DFT results

r2SCAN on HSE06 geometries predicts that the N_i–Sc_Al pair in 2H-AlN (charge 0, spin 1/2, about Cs symmetry, nucleus: N with 4 Al at 1.87 to 1.90 Å, 2.74 Å from the atom with the most spin, mean of 2 alike) (remark: in a test radical the isotropic part was over 25% off the all-electron value) has a ¹⁴N isotropic hyperfine coupling constant of 10.1 MHz and a ¹⁴N dipolar HFCC A_dip (A∥ = A_iso + 2A_dip) of 2.22 MHz.